Simulation summary

DFT-LDA predicts that a neutral magnesium vacancy in hexagonal MgCsCl3 (cell size N_atoms = 30) (remark: doubtful: the moment doesn't fit the electron count, so bands are partly filled on this k-mesh) has a total magnetic moment per cell of 1.793 μB and a maximum site-projected spin moment of 0.222 μB.
DFT (PBE) predicts that the (100) surface plane of Mn5CaS6 (C2/m, No. 12) (16.6 Å thick) (remark: not the ground state) has a magnetic moment of 1.99 μ_B/atom.
HSEsol gives titanium at the antimony position (site 1 of 2) in hexagonal GeSb4Te7 (8.33% Ti substitution) (remark: doubtful: the step to a band edge, which was taken from another method's bands, may not hold here) a theoretical largest energy gap near the Fermi level of 0.541 eV and a theoretical E_gap (HOMO-LUMO) of 0.541 eV. As measured, GeSb4Te7 (amorphous) has an optical gap of 0.5 eV (film, optical transmission).
DFT (PBEsol) gives Hf substituting for Ti (10-fold site) in ZrTiGe2Si2 (P2) (16.7% Hf) a N(E) within ~0.4 eV of E_F of 0.367 states/eV per atom.
rev-vdW-DF2 gives AlSc3Ga2B2N8 (C2, No. 5) (remark: doubtful: it includes the strain energy of another functional's geometry) a formation energy from the elements of -1.14 eV/atom.
DFT (PBEsol) gives InSc2N3 (P-3m1, No. 164) a volume per atom of 11.7 Å³ per atom.
DFT (PBEsol) predicts that the (001) surface plane of ordered Hf0.2Ti0.8N (Immm, No. 71) (15.1 Å thick) has a N(E) within ~0.2 eV of E_F of 0.449 states/eV per atom.
HSE06 hybrid DFT predicts that an isolated sheet of ordered InTe0.5Se0.5 (P63mc, No. 186) (3L) has a theoretical min. direct gap of 1.252 eV.
MACE-MPA-0 (machine-learned potential) predicts that NiRuSi2 (P21, No. 4) has a volume per atom of 12.2 Å³ per atom.
rev-vdW-DF2 predicts that a neutral molybdenum vacancy (next to 6 S) in MoSSe (P-6m2, No. 187) (cell size N_atoms = 24) (remark: doubtful: the moment doesn't fit the electron count, so bands are partly filled on this k-mesh) has a total magnetic moment per cell of 1.79 μB and a maximum site-projected spin moment of 0.248 μB.
DFT (PBE) predicts that Mn substituting for Ni in C15 CaNi2 (Fd-3m) (25% Mn) has a N(E) within ~0.4 eV of E_F of 0.636 states/eV per atom, a spin polarisation of the electronic states near the Fermi level of -13.70 %, a total magnetic moment per cell of 3.983 μB and a maximum site-projected spin moment of 3.284 μB.
r²SCAN+rVV10+SOC gives an isolated sheet of SnZrS2Se2 (P2/m, No. 10) (3L) a theoretical electronic band gap of 0.00 eV.